Calculated properties

- MgZn7Se8 (space group F-43m, #216), Fe substitutional on Zn, an ordered alloy, on the 24g site with 4 Se neighbours at a mean 2.46 Å: HSE06 (remark: this method missed its lab check on levels) ZPL energy for electron capture by the +1 charge state 2.15 eV, lattice relaxation energy for electron capture by the +1 charge state 0.28 eV, mean phonon energy ħω for electron capture at q = +1 27 meV, lower bound on the HR factor for electron capture at charge +1 10.1, classical barrier for nonradiative electron capture in the +1 charge state 3.15 eV, free-to-bound emission peak (radiative electron capture, initial q = +1) 1.87 eV